Computed values

1. FeOCl-type zirconium nitride chloride: vdW-DF-cx formation energy per atom -1.96 eV/atom
2. ZnMgCs4O4 (space group #23): r2SCAN formation energy per atom -1.60 eV/atom